Relaxed structures from a DFT study of the aqueous cleavage of the Si-H bond of SiH2(GeH3)-H (a cluster model of SiGe) by water (helped by NH3); 3 further explicit waters

They can include metastable forms and fragments. Learned potentials proposed many of the starting structures.

The reactants' complex (1 Ge, 17 H, 1 N, 4 O and 1 Si atoms, singlet), relaxed in B3LYP-D4 in a continuum of water:
24
pbc="F F F"
Ge 2.635 0.31 1.113
Si 1.708 -1.293 -0.397
H 0.536 -0.733 -1.112
O -1.855 -2.679 0.865
N 0.401 2.346 -1.546
O -2.66 -1.161 -1.402
O -1.743 1.256 -0.299
O -1.266 -0.23 1.945
H 3.018 1.605 0.367
H 1.634 0.683 2.226
H 3.905 -0.252 1.786
H 1.281 -2.511 0.34
H 2.733 -1.686 -1.4
H -1.036 -3.164 0.679
H -1.562 -1.847 1.313
H 1.216 2.41 -0.93
H 0.682 1.761 -2.337
H 0.237 3.284 -1.917
H -2.406 -1.771 -0.676
H -2.36 -0.283 -1.079
H -2.398 1.961 -0.184
H -0.947 1.688 -0.762
H -1.394 0.362 1.162
H -0.361 -0.058 2.246

The products' complex (1 Ge, 17 H, 1 N, 4 O and 1 Si atoms, singlet), relaxed in B3LYP-D4 in a continuum of water:
24
pbc="F F F"
Ge 1.926 2.434 0.783
Si 2 0.484 -0.62
H -1.49 1.361 -1.318
O -3.094 -1.202 -0.236
N -1.12 0.003 1.446
O -0.924 -1.597 -1.847
O 1.447 -2.843 1.108
O 0.878 -0.6 -0.199
H 2.199 2.091 2.269
H 0.543 3.13 0.749
H 2.971 3.502 0.377
H 1.844 0.953 -2.032
H 3.39 -0.064 -0.525
H -3.708 -0.581 -0.656
H -2.375 -1.347 -0.905
H -0.268 -0.21 0.821
H -1.218 1.014 1.576
H -1.966 -0.373 0.967
H -0.933 -1.062 -2.655
H -0.204 -1.194 -1.27
H -1.347 2.108 -1.296
H 1.209 -3.561 0.504
H 1.253 -2.006 0.596
H -1.012 -0.441 2.363

An intermediate (1 Ge, 17 H, 1 N, 4 O and 1 Si atoms, singlet), relaxed in B3LYP-D4 in a continuum of water:
24
pbc="F F F"
Ge -2.809 -2.589 -0.088
Si -1.751 -0.195 0.081
H -0.434 -0.852 0.283
O 2.816 -0.634 0.821
N 1.276 1.479 1.851
O 0.811 1.851 -1.793
O 2.033 -0.582 -1.792
O -0.928 1.44 0.217
H -2.278 -3.556 -1.222
H -4.363 -2.705 -0.358
H -2.691 -3.561 1.154
H -2.254 0.056 -1.298
H -2.669 0.07 1.223
H 2.569 -0.652 -0.14
H 3.776 -0.498 0.835
H 1.897 0.709 1.501
H 0.395 1.515 1.264
H 1.771 2.375 1.787
H 0.314 2.043 -2.603
H 0.122 1.75 -1.08
H 1.032 1.306 2.832
H 1.344 -1.25 -1.934
H 1.561 0.289 -1.85
H -1.538 2.189 0.309
